According to PBEsol+D3(BJ), cubic Li3 Sb1 (Fm-3m) ((001)-plane biaxial strain: -1.6%) has a computed bandgap of 0.64 eV. Experimentally, unstrained Li3 Sb1 (β, Fm-3m) has a band gap of 1.25 eV.
At the DFT (PBEsol) level, tetragonal B2 P1 Sb1 (P-4m2) (P = 6 GPa) shows a volume of 13.9 Å³/atom.
According to r2SCAN meta-GGA, cubic Li2 Na1 P1 (Fm-3m) has a second-order elastic constant C44 of 33.30 GPa, a νH of 0.203, an isotropic aggregate VP of 6.616 km s⁻¹, a shear sound speed (polycrystalline) of 4.037 km s⁻¹ and a Debye temperature derived from elastic moduli of 535.7 K.
According to r2SCAN meta-GGA, V (Im-3m) (+1.5% uniaxial strain along [001], other dimensions held) (remark: doubtful) has a phonon contribution to the basal-plane electrical resistivity at 300 K of 31.68 μΩ-cm, a c-axis resistivity due to electron-phonon scattering at 300 K of 32.09 μΩ-cm, a total EPC strength λ of 1.901 and an electron mean free path λ (300 K) of 1.297 nm. When unstrained V (Im-3m) is measured, the electron–phonon coupling constant is 0.6 (empirical, from tunnelling, Tc and specific heat). When unstrained V (bcc, Im-3m) is measured, the resistivity is 19.6 μΩ cm (293 K) and the resistivity is 20.1 μΩ cm (300 K, recommended, pure, corrected for thermal expansion).